Computed values

Compound	Symmetry	Case	Theory	Isotropic surface stress f (tensile positive) [N/m]
monoclinic Li2SeO4·H2O(10-1)	P2_1	top layer H, then H, half a layer of O and LiO	DFT-r2SCAN	0.0
monoclinic Y5Ir2(001)	C2/c	top layer YIr, then Y	DFT-r2SCAN	0.7
orthorhombic K2TeOF4(021)	Cmcm	top layer K, then KOF2	DFT-r2SCAN	0.4
orthorhombic W2CoB2(112)	Immm	top layer B, then W	DFT-r2SCAN	4.9